Calculated properties

Formula  System  Theory  Remark  ¹⁷O quadrupole coupling constant (C_Q) [MHz]
amorphous indium gallium oxide with an atomic In:Ga ratio of 1:2  O atom (bonded to 2 In and 1 Ga; 2.77 Å from the defect) at an O vacancy holding one H (charge -1; as H on metal; the missing O was bonded to 2 In and 1 Ga; nearest metals Ga at 1.6 Å, In at 2.4 Å, In at 2.5 Å, Ga at 3.2 Å and Ga at 3.4 Å)  HSE06 on r²SCAN geometries  such values missed their lab check; a learned potential made the glass; metals trap two of the electrons, and in HSE06 such forms are almost never as stable as charge +1; includes a lasting rearrangement of the glass  5.38